methylated amorphous SiO2 (a model of SiOCH), with 2.8 Si-CH3 and 1.4 OH per nm², RuO4 adsorbed on a full inhibitor layer of pivalic acid (bound by tBuCOOH + OH* → C5H9O2* + H2O; 0.7 per nm²), 1.45 nm² cell by transition-state theory on r2SCAN+rVV10 (remark: not checked against measurements; one patch of a glass that a learned potential made; the slab may have a lower form; with estimated vibrations) -> Arrhenius activation energy of molecular desorption (250 °C) 0.50 eV, log10 of the prefactor of molecular desorption in s⁻¹ (250 °C) 15.4, log10 of the rate constant of molecular desorption in s⁻¹ (150 °C) 9.4, log10 of the rate constant of molecular desorption in s⁻¹ (250 °C) 10.6, log10 of the rate constant of molecular desorption in s⁻¹ (350 °C) 11.3